| compound | symmetry | case | method | result |
|---|---|---|---|---|
| Bi$_2$Ba$_2$O$_5$ | P2$_1$/c, No. 14 | - | DFT (r2SCAN) | per-atom electron population of the occupied O(2p) states 5.2; barycentre of the filled part of the O 2p band referenced to the valence band edge E$_v$ -2.02 eV |
| As1 F3 I1 | Pc, no. 7 | - | hybrid DFT (HSE06) | theoretical energy band gap 0.00 eV |
| AuSn | Fddd | - | DFT (r2SCAN) | volume-normalized absorption cross section of a small nanosphere in water (400–700 nm) 9.0 μm²/μm³; volume-normalized absorption cross section of a small nanosphere in water (700–1350 nm) 1.8 μm²/μm³ |
| La2Au17 | R-3m | - | DFT (r2SCAN) | principal component of the electric field gradient at the lanthanum site 2.77 ×10²¹ V/m²; EFG asymmetry parameter η at the La site 0.00; magnitude of e²qQ/h at the La site 13.8 MHz; highest La NQR frequency 2.96 MHz |
| WPt6Ga | P4/mmm | - | DFT (r2SCAN) | free-carrier plasma frequency 2.95 eV; rms Fermi velocity ⟨v_F²⟩^(1/2) 2.95 ×10⁵ m/s; ρλ 18.6 ×10⁻¹⁶ Ω m²; smallest principal plasma frequency 1.77 eV; largest principal plasma frequency 3.39 eV; product of resistivity and electron mean free path along the most favourable axis 14.2 ×10⁻¹⁶ Ω m² |
| PrLi$_3$P$_2$ | P-3m1, No. 164 | - | DFT (r2SCAN) | principal component of the electric field gradient at the phosphorus site 0.35 ×10²¹ V/m²; EFG asymmetry parameter η at the P site 0.00 |
| Ga$_4$Pt$_3$RhY$_2$ | P-4m2, No. 115 | - | DFT (r2SCAN) | per-atom electron population of the occupied Y(4d) states 1.8; occupied Y 4d band center relative to the Fermi level -2.77 eV; per-atom electron population of the occupied Rh(4d) states 8.4; occupied Rh 4d band center relative to the Fermi level -2.52 eV; per-atom electron population of the occupied Pt(5d) states 8.9; occupied Pt 5d band center relative to the Fermi level -3.82 eV |
| CuPO$_4$ | C2/c, No. 15 | - | DFT (r2SCAN) | average Bader volume per Cu atom 10.6 Å^3; average Bader volume per P atom 2.8 Å^3; average Bader volume per O atom 15.1 Å^3 |
| PbBaF$_4$ | P4/mmm, No. 123 | - | DFT (r2SCAN) | electron effective mass for density of states calculations 0.53 m_0; N$_c$ at 300 K 9.8e+18 per cm³; energy separation to the next conduction band 3.08 eV; effective mass (holes) 3.2 m_0; effective hole mass for density of states calculations 3.1 m_0; 300 K effective density of valence-band states N$_V$ 1.4e+20 per cm³ |
| Ir$_3$Mn | C2/m, No. 12 | - | DFT (r2SCAN) | nearest-neighbour Ir–Ir distance 2.69 Å; nearest-neighbour Mn–Ir distance 2.70 Å |
| SnPd$_2$S$_3$ | P-3m1, No. 164 | - | DFT (r2SCAN) | mean Bader effective charge Q$_B$ of Pd 0.30 e; mean Bader effective charge Q$_B$ of Sn 1.03 e; mean Bader effective charge Q$_B$ of S -0.55 e |
| Fe$_5$Mn$_2$Cr | I4/mmm, No. 139 | - | DFT (r2SCAN) | E$_f$ 0.16 eV/atom |
| MnSn2Te4 | C2/m | - | r²SCAN+rVV10 | bulk-to-shear modulus ratio 2.77; v$_l$ 3.02 km s⁻¹; shear wave velocity 1.49 km s⁻¹; v$_m$ 1.67 km s⁻¹; T$_D$ 160 K; κ$_{min}$ 0.35 W/mK |
| IrRuTaMg | F-43m, No. 216 | - | DFT (r2SCAN) | C11 411 GPa; C12 144 GPa; C44 133 GPa |
| Cu3Cr2O8 | P-1 | - | r²SCAN+U | E$_f$ -1.30 eV/atom |
| HfLi$_2$Se$_2$S | Immm, No. 71 | - | DFT (r2SCAN) | principal component of the electric field gradient at the lithium site -0.068 ×10²¹ V/m²; EFG asymmetry parameter η at the Li site 0.34; magnitude of e²qQ/h at the Li site 0.066 MHz; highest Li NQR frequency 0.033 MHz; principal component of the electric field gradient at the hafnium site 8.79 ×10²¹ V/m²; EFG asymmetry parameter η at the Hf site 0.47 |
| Ga$_3$IrSr | I4mm, No. 107 | - | DFT (r2SCAN) | E$_f$ -0.56 eV/atom |
| ScCu4Ga | F-43m | - | DFT (r2SCAN) | electronic density of states at the Fermi level N(E$_F$) 0.055 per eV per atom |
| Al$_2$ZnPd$_8$ | C2/m, No. 12 | - | DFT (r2SCAN) | CIELAB lightness 81; a* 1; b* coordinate in CIELAB colour space 4; CIELAB chroma C* 4 |
| La$_3$SbAs$_2$ | Immm, No. 71 | 121Sb Mössbauer resonance | r²SCAN+rVV10 | Sb IS vs. InSb 0.98 mm/s; e²qQ for Sb 0.81 mm/s; principal component of the electric field gradient at the antimony site -1.84 ×10²¹ V/m²; EFG asymmetry parameter η at the Sb site 0.29 |
| Ga$_2$Ag$_3$Sc$_2$ | Cmmm, No. 65 | - | DFT (r2SCAN) | modulus of rigidity 37.7 GPa; Young's modulus E 98.8 GPa; Poisson's coefficient ν 0.31; theoretical density 7.21 g cm⁻³; bulk modulus B 84.7 GPa; universal elastic anisotropy (A$_U$) 1.4 |
| In$_2$S$_3$ (indium sulfide) | Imm2, No. 44 | - | r²SCAN+rVV10 | mean Bader effective charge Q$_B$ of In 1.32 e; mean Bader effective charge Q$_B$ of S -0.88 e |
| Pt$_6$PdNb | Fmmm, No. 69 | - | DFT (r2SCAN) | interband ε$_2$ at 0.5 eV 153; interband ε$_2$ at 0.75 eV 105; interband ε$_2$ at 1 eV 70; interband ε$_2$ at 1.25 eV 52; interband ε$_2$ at 1.5 eV 44; interband ε$_2$ at 2 eV 32 |
| NaCoZr2F11 | C2/m | - | r²SCAN+U shifted to the HSE06 gap | n$_c$(589 nm) 1.48; n$_b$(589 nm) 1.50; refractive index along a* (λ = 589 nm) 1.52 |
| GeAs$_2$Te$_4$ | R-3m, No. 166 | - | r²SCAN+rVV10 shifted to the HSE06 gap | theoretical absorption onset relative to the band gap 0.23 eV; photon energy at which the direct absorption coefficient reaches 10 μm⁻¹ 0.80 eV; α$_{dir}$(589 nm) 140 per μm; ideal solar cell efficiency η (thickness L = 0.5 μm, direct absorption) 10.9 % |
| Y2Zr24O51 | Pmm2 | - | r²SCAN shifted to the HSE06 gap | photon energy at which the direct absorption coefficient reaches 1 μm⁻¹ 5.37 eV; theoretical absorption onset relative to the band gap 1.41 eV; photon energy at which the direct absorption coefficient reaches 10 μm⁻¹ 5.75 eV; α$_{dir}$(589 nm) 0.00 per μm; ideal solar cell efficiency η (thickness L = 0.5 μm, direct absorption) 0.0 % |
| VZnCl$_4$ | P2/m, No. 10 | - | r²SCAN+U+rVV10 | principal component of the electric field gradient at the zinc site 0.51 ×10²¹ V/m²; EFG asymmetry parameter η at the Zn site 0.08; magnitude of e²qQ/h at the Zn site 1.50 MHz; highest Zn NQR frequency 0.450 MHz; principal component of the electric field gradient at the vanadium site -0.32 ×10²¹ V/m²; EFG asymmetry parameter η at the V site 0.17 |
| K3NpO2F5 | I41/a | - | r²SCAN+U | theoretical minimum direct band gap 2.21 eV; theoretical energy gap including spin-orbit interaction 1.86 eV |
| VNp$_2$Na$_3$N$_6$ | C2/m, No. 12 | - | hybrid DFT (HSE06) | theoretical energy band gap 1.41 eV |
| Cu$_6$Ti$_2$Sc | R-3m, No. 166 | - | DFT (r2SCAN) | net spin moment 0.00 μ_B/atom |
| PdSr$_2$F$_6$ | Cmce, No. 64 | - | DFT (r2SCAN) | C44 32.9 GPa; C55 27.2 GPa; C66 27.4 GPa |
| AlMnPd$_2$ | P4/mmm, No. 123 | - | DFT (r2SCAN) | mean Bader effective charge Q$_B$ of Pd -1.33 e; mean Bader effective charge Q$_B$ of Mn 0.77 e; mean Bader effective charge Q$_B$ of Al 1.89 e |